Computed values

compound	symmetry	functional	atomic volume [Å³/atom]
Zr3TaAl2C2	P-3m1	vdW-DF2	17